First-principles data

NbTe2, sheet, on the lattice of MoTe2 | DFT-PBE | work function Φ 4.94 eV
CeLaTe6, freestanding sheet, -1% biaxial strain in its plane | DFT-PBEsol (remark: doubtful) | work function Φ 4.67 eV
titanium trichloride (TiCl3), freestanding sheet, on the lattice of AlCl3 | DFT (LDA) | work function Φ 5.40 eV
NbWMo2S5Se3, sheet, +1% biaxial strain in its plane | DFT-PBE (remark: doubtful) | work function Φ 5.61 eV